Crystal, Symmetry, Method, Density of states within about 0.2 eV of the Fermi level [states/eV per atom]
Ti3Co2NiSi3, Amm2, PBE, 0.743
InGaSbCl, P3m1, LDA, 0.282